First-principles data

gaseous HfMe(NMe2)⁺, doublet, cation of: (dimethylamido)(methyl)hafnium / ωB97X-D3(BJ) / zero-point energy 3.177 eV
gaseous ReMe4, name: tetramethylrhenium / ωB97X-D3(BJ) / zero-point energy 3.843 eV
gaseous Zr(NEt2)2⁻, doublet, anion of: bis(diethylamido)zirconium / ωB97X-D3(BJ) / zero-point energy 7.506 eV
gaseous Te(OMe)⁻, singlet, anion of: methoxotellurium / ωB97X-D3(BJ) / zero-point energy 1.108 eV / lowest harmonic vibrational frequency 199 cm⁻¹ / highest harmonic frequency 3003 cm⁻¹
gaseous VOBr3⁻, doublet, anion of: tribromooxovanadium / ωB97X-D3(BJ) / zero-point energy 0.159 eV / lowest harmonic vibrational frequency 39 cm⁻¹ / highest harmonic frequency 1129 cm⁻¹
gaseous cyclohexene / ωB97X-D3(BJ) / zero-point energy 4.019 eV
gaseous CN⁺, triplet, cation of: cyano radical / ωB97X-D3(BJ) / zero-point energy 0.114 eV / vibrational wavenumber in the harmonic approximation 1838 cm⁻¹
gaseous Ni(PF3)4⁻, doublet, anion of: tetrakis(trifluorophosphine)nickel / ωB97X-D3(BJ) / zero-point energy 1.082 eV